First-principles data

Ba2TiVO6 (space group I41/amd, tetragonal) | DFT-r2SCAN | enthalpy of formation -3.2 eV/atom
Sc2SiTe5 (space group P-1, triclinic) | r²SCAN+rVV10 | enthalpy of formation -0.9 eV/atom
β-magnesium antimonide | r²SCANh | enthalpy of formation -0.5 eV/atom [expt.: Mg3Sb2 (P-3m1): formation enthalpy -68.1 kcal/mol]
ScTa6Ge (space group F4132, cubic) | DFT-r2SCAN | enthalpy of formation 0.0 eV/atom
Ca3RhBi3 (space group R3c, rhombohedral) | DFT-r2SCAN | enthalpy of formation -0.7 eV/atom
Au2RuMoO6 (space group P-1, triclinic) | DFT-r2SCAN | enthalpy of formation -1.1 eV/atom
BiAuO(SO4) (space group C2/c, monoclinic) | r²SCAN+rVV10 | enthalpy of formation -1.1 eV/atom
Cr2IrSe5 (space group C2/m, monoclinic) | r²SCAN+rVV10 | enthalpy of formation -0.6 eV/atom
TaNb2Se5 (space group P21/m, monoclinic), without spin polarization | r²SCAN+rVV10 | enthalpy of formation -1.0 eV/atom
RaBa2HfO5 (space group Immm, orthorhombic) | DFT-r2SCAN | enthalpy of formation -3.2 eV/atom
La2YCuO5 (space group C2/m, monoclinic) | DFT-r2SCAN | enthalpy of formation -3.1 eV/atom
SrAlO2F (space group C2221, orthorhombic) | DFT-r2SCAN | enthalpy of formation -3.5 eV/atom